First-principles data

With r²SCAN ΔSCF on r²SCAN+rVV10 geometries, we obtain for a W atom (in Cl3W; bonded to 3 Cl, and to 3 O of the surface) of the adsorbed product of the step O-H* + O-WCl4* → (O)2WCl3* + HCl (earlier: WCl5 binds at O-H and loses Cl as HCl) on α-Al2O3 (0001) (hydroxylated, bridging OH: 15.3 nm⁻²) (coverage 0.73 × 10¹⁴ cm⁻²) (remark: its lab check passed, but had no case like this; its calibration, in a metal, may not carry over; the product may have lower forms; less sure, as electrons probably drifted into a level that the hole pulls down; about the mean of a spin-split line; less sure for a transition metal in a compound) a W 4f7/2 binding energy (referenced to the vacuum level of the adsorbate-free surface, calibrated to one measured line) of 38.55 eV.